Computed values

Formula & System & Method & Remark & Defect level (+1/0) above E$_V$ of a-ZrO$_2$ [eV] \\
\hline
oxygen vacancy near the a-ZrO$_2$/a-Al$_2$O$_3$ interface & 0.1 Å into the amorphous Al2O3 from interface 1 & HISS & one site in one model; a metastable level in HSE06; the same calculation in HSE06 missed its lab check & 4.16 \\